Zn5Se2Te3 (I-4m2) | PBEsol | average electron effective mass 0.08 m_0
anatase HfO2 (I41/amd) | GW (G₀W₀@PBEsol) | theoretical band gap 6.5 eV; vs measured: HfO2 (phase not stated): band gap = 6.0 eV
ordered Mg₀.₂₅Zn₀.₇₅O (Pmm2, no. 25), ε_biax = +0.75% in the (001) plane | SCAN | volume per atom 12 Å³/atom
CsCl-type IrGa (Pm-3m) | SevenNet-0 (machine-learned potential) | speed of sound (longitudinal, polycrystalline) 3.905 km s⁻¹ | S-wave velocity of the polycrystalline material 1.111 km s⁻¹ | θD^el 155.0 K
W2NbC3 (Immm) | PBE | DOS near EF (about ±0.2 eV) 0.453 states/eV per atom
Sc₃BiO₆ (R32, no. 155), R3 configuration, 38% heteroatomic pairs | MACE-MPA-0 (machine-learned potential) | heat of formation -3.1 eV/atom
YCo₃AlSi (P6₃/mmc, no. 194) | PBE | a 5.223 angstrom | unit-cell parameter c 7.183 angstrom | calculated density 6.277 g/cm³ | mean NN distance 2.457 angstrom
Na₄FeO₃ (Cc, no. 9), antiferromagnetic order between adjacent (001) planes | HSE06 | theoretical min. direct gap 2.751 eV | maximum local spin moment 3.586 Bohr magnetons
ZnTlScO₄ (R3m, no. 160) | PBE0 | theoretical min. direct gap 2.949 eV
Mn₃Zn₉Si (P6₃/mmc, no. 194) | PBE | maximum local spin moment 2.440 Bohr magnetons
CsSnClIBr (P4/mmm), -2.4% uniaxial strain along [100] | r2SCAN (remark: doubtful) | strain energy Es 3.805 meV/atom
WRu (P4/mmm) | LDA | DOS near EF (about ±0.2 eV) 0.984 states/eV per atom | average Fermi velocity 6.060 10⁵ m/s